Computed values

* α-cristobalite SiO2(101) with 4.9 single silanols per nm², band of the torsion of OH bonded to Si (one mode per cell) at the reacting site after the step O-H* + SiMe3(OEt) → O-SiMe2(OEt)* + CH4, 1.6 nm² cell: DFT-PBEsol (remark: not checked against measurements; the product may have lower forms; less sure, as it couples to atoms that were held) IR band intensity per simulation cell (electric field along the surface normal) 2.0 km/mol
* Si(001)-(2×1) surface covered with adsorbed hydrogen, band of the wag of BH2 bonded to two Ge (one mode per cell) at the reacting site after the step BH3(g) + H* → BH2* + H2(g) (at a surface Ge atom next to Ge), cell area 2.4 nm²: DFT-PBEsol (remark: not checked against measurements; the product may have lower forms) IR band intensity per simulation cell (electric field along the surface normal) 2.4 km/mol
* amorphous InGaZnO4 with 6.9 OH per nm², band of the Al-O stretch of O bonded to Al and two Zn (mixed with the skeletal bend at Zn bonded to four O; one mode per cell) at the reacting site before the step O-H* + O-AlCl2* → (O)2AlCl* + HCl (earlier: AlCl3 monomer binds at O-H and loses Cl as HCl), 1.2 nm² cell: rev-vdW-DF2 (remark: not checked against measurements; one small patch, and a learned potential made the glass; other bonds also changed, which the equation doesn't show) IR band intensity per simulation cell (electric field along the surface normal) 43 km/mol
* hydroxylated α-Al2O3(0001), with 15.3 bridging OH per nm², band of the Al-O stretch of OH bonded to two Al and Hf (mixed with the Al-O stretch of OH bonded to two Al; one mode per cell) at the reacting site after the step O-H* + O-Hf(OH)3* → (O)2Hf(OH)2* + H2O (earlier: HfCl4 binds at O-H and loses Cl as HCl, then H2O replaces the grafted group's Cl with OH, releasing HCl (three times)), 1.4 nm² cell: DFT-PBEsol (remark: not checked against measurements; the product may have lower forms; less sure, as it couples to atoms that were held) IR band intensity per simulation cell (electric field along the surface normal) 15 km/mol
* β-Si3N4(0001) with 6.0 OH and 6.0 NH per nm², band of the bend of NH bonded to two Si (mixed with the antisymmetric Si-N stretch of NH bonded to two Si; one mode per cell) at the reacting site after the step O-H* + SiMe3(NMe2) → O-SiMe3* + HNMe2, 1.5 nm² cell: rev-vdW-DF2 (remark: not checked against measurements; the product may have lower forms) IR band intensity per simulation cell (electric field along the surface normal) 15 km/mol
* bare Mo(110), band of the symmetric Mo-C stretch of CH3 bonded to three Mo (one mode per cell) at the reacting site after the step InMe3 → InMe2* + Me*, 1.1 nm² cell: rev-vdW-DF2 (remark: not checked against measurements; the product may have lower forms) IR band intensity per simulation cell (electric field along the surface normal) 0.0 km/mol